Formula & Symmetry & Case & Method & Remark & Result \\
\hline
MoP & P$\bar{6}$m2 & unsupported nanowire of diameter 1.91 nm with its axis along [2$\bar{1}$$\bar{1}$0], made, modeled as a periodic Mo$_{32}$P$_{32}$ cell of 64 atoms & r2SCAN & not checked against measurements; magnetic here, unlike the bulk, perhaps spuriously & formation energy per atom relative to the parent bulk crystal at 0 K 0.454 eV atom⁻¹; energy relative to bulk, normalised to the nominal surface area (T = 0 K) 2.40 J m-2 \\
Ti & P6$_{3}$/mmc & unsupported nanowire of diameter 1.07 nm with its axis along [0001], made, 24 atoms per period & RPBE on rescaled r2SCAN geometries & not checked against measurements & formation energy per atom relative to the parent bulk crystal at 0 K 0.760 eV atom⁻¹; energy relative to bulk, normalised to the nominal surface area (T = 0 K) 1.84 J m-2 \\
Ta & Im$\bar{3}$m & unsupported nanowire of diameter 1.97 nm with its axis along [111], made, 48 atoms per period & PBEsol on rescaled r2SCAN geometries & not checked against measurements & formation energy per atom relative to the parent bulk crystal at 0 K 0.619 eV atom⁻¹; energy relative to bulk, normalised to the nominal surface area (T = 0 K) 2.73 J m-2 \\
HfN & Fm$\bar{3}$m & unsupported nanowire of diameter 0.6 nm with its axis along [110], made, modeled as a periodic Hf$_{4}$N$_{4}$ cell of 8 atoms & PBEsol on rescaled r2SCAN geometries & not checked against measurements & formation energy per atom relative to the parent bulk crystal at 0 K 1.321 eV atom⁻¹; energy relative to bulk, normalised to the nominal surface area (T = 0 K) 2.82 J m-2 \\
CW & P$\bar{6}$m2 & unsupported nanowire of diameter 1.49 nm with its axis along [10$\bar{1}$0], made, modeled as a periodic W$_{42}$C$_{42}$ cell of 84 atoms & r2SCAN & not checked against measurements; magnetic here, unlike the bulk, perhaps spuriously & formation energy per atom relative to the parent bulk crystal at 0 K 0.778 eV atom⁻¹; energy relative to bulk, normalised to the nominal surface area (T = 0 K) 4.43 J m-2 \\
Ni & Fm$\bar{3}$m & unsupported nanowire of diameter 0.61 nm with its axis along [110], made, 7 atoms per period & PBEsol & not checked against measurements & formation energy per atom relative to the parent bulk crystal at 0 K 1.188 eV atom⁻¹; energy relative to bulk, normalised to the nominal surface area (T = 0 K) 2.82 J m-2 \\
Al$_{3}$Ti & I4/mmm & unsupported nanowire of diameter 1.02 nm with its axis along [100], made, Al3Ti-type (D022), 20 atoms per axial period, composition Al$_{15}$Ti$_{5}$ & PBEsol on rescaled r2SCAN geometries & not checked against measurements & formation energy per atom relative to the parent bulk crystal at 0 K 0.779 eV atom⁻¹; energy relative to bulk, normalised to the nominal surface area (T = 0 K) 2.04 J m-2 \\
AlTi & P4/mmm & freestanding 1.16 nm thick membrane with (111) surface orientation, made, orientation relative to the four-atom cell axes, thickness of 5 atomic planes & RPBE on rescaled r2SCAN geometries & not checked against measurements & formation energy per atom relative to the parent bulk crystal at 0 K 0.273 eV atom⁻¹; energy relative to bulk, normalised to the nominal surface area (T = 0 K) 1.54 J m-2 \\
AlSc & Pm$\bar{3}$m & freestanding 1.86 nm thick membrane with (100) surface orientation, made, 11 atomic planes thick, aluminum outermost on each side & r2SCAN & not checked against measurements & E − E$_{bulk}$ per atom (0 K, μ of excess atoms set to that of metallic Al) 0.158 eV atom⁻¹; excess energy per unit nominal surface area at 0 K with metallic aluminum as the reference for surplus atoms 1.22 J m-2 \\
Re & P6$_{3}$/mmc & unsupported nanowire of diameter 0.74 nm with its axis along [0001], made, 13 atoms per period & RPBE on rescaled r2SCAN geometries & not checked against measurements & formation energy per atom relative to the parent bulk crystal at 0 K 1.535 eV atom⁻¹; energy relative to bulk, normalised to the nominal surface area (T = 0 K) 3.04 J m-2 \\
Al$_{3}$Pt$_{2}$ & P$\bar{3}$m1 & unsupported nanowire of diameter 0.44 nm with its axis along [0001], made, modeled as a periodic Al$_{3}$Pt$_{2}$ cell of 5 atoms & RPBE on rescaled r2SCAN geometries & not checked against measurements & formation energy per atom relative to the parent bulk crystal at 0 K 1.264 eV atom⁻¹; energy relative to bulk, normalised to the nominal surface area (T = 0 K) 1.37 J m-2 \\
Pd2Si & P-62m & free-standing 1.68 nm thick (10-10) film, 21 atomic layers, both faces Pd-terminated and cut 0.34 Å above the next Si layer & PBEsol on rescaled r2SCAN geometries & not checked against measurements & formation energy per atom relative to the parent bulk crystal at 0 K 0.178 eV atom⁻¹; energy relative to bulk, normalised to the nominal surface area (T = 0 K) 1.72 J m-2 \\
NiAl & Pm-3m & free-standing 2.33 nm diameter [100] nanowire, 104 atoms per repeat, as Al52Ni52 & RPBE on rescaled r2SCAN geometries & not checked against measurements & formation energy per atom relative to the parent bulk crystal at 0 K 0.237 eV atom⁻¹; energy relative to bulk, normalised to the nominal surface area (T = 0 K) 1.82 J m-2 \\
RhSi & Pnma & unsupported nanowire of diameter 0.84 nm with its axis along [001], made, modeled as a periodic Rh$_{13}$Si$_{13}$ cell of 26 atoms & r2SCAN & not checked against measurements; partly reconstructed from the ideal cut & formation energy per atom relative to the parent bulk crystal at 0 K 0.878 eV atom⁻¹; energy relative to bulk, normalised to the nominal surface area (T = 0 K) 2.17 J m-2 \\
Al$_{3}$Pd$_{2}$ & P$\bar{3}$m1 & freestanding 1.48 nm thick membrane with (11$\bar{2}$0) surface orientation, made, 7-atomic-layer-thick film & PBEsol on rescaled r2SCAN geometries & not checked against measurements & formation energy per atom relative to the parent bulk crystal at 0 K 0.207 eV atom⁻¹; energy relative to bulk, normalised to the nominal surface area (T = 0 K) 1.55 J m-2 \\
PdSi & Pnma & unsupported nanowire of diameter 0.99 nm with its axis along [010], made, modeled as a periodic Pd$_{9}$Si$_{9}$ cell of 18 atoms & PBEsol on rescaled r2SCAN geometries & not checked against measurements & formation energy per atom relative to the parent bulk crystal at 0 K 0.668 eV atom⁻¹; energy relative to bulk, normalised to the nominal surface area (T = 0 K) 1.81 J m-2 \\